Calculated properties

| Crystal | Space group | Method | Result |
|---|---|---|---|
| PuK3P2S8 | P21/c, no. 14 | r²SCAN+rVV10 | electron occupation of the 3p subshell per sulfur atom 4.7; occupied S 3p band centre relative to the VBM -2.95 eV |
| platinum gallium chromium oxide PtGaCrO6 | P42nm, no. 102 | r²SCAN | electron occupation of the 3d subshell per chromium atom 3.9; DOS-weighted average of E − E_F over occupied Cr 3d states -3.40 eV; electron occupation of the 2p subshell per oxygen atom 4.8; DOS-weighted average of E − E_F over occupied O 2p states -3.80 eV |
| GeSi2O6 | C2/c, no. 15 | r²SCAN | electron occupation of the 2p subshell per oxygen atom 5.1; occupied O 2p band centre relative to the VBM -2.52 eV |
| Sc2H3P3O9 | P63/m, no. 176 | r²SCAN | electron occupation of the 3d subshell per scandium atom 1.1; occupied Sc 3d band centre relative to the VBM -2.88 eV; electron occupation of the 1s subshell per hydrogen atom 1.1; occupied H 1s band centre relative to the VBM -3.24 eV; electron occupation of the 3p subshell per phosphorus atom 1.4; occupied P 3p band centre relative to the VBM -4.66 eV |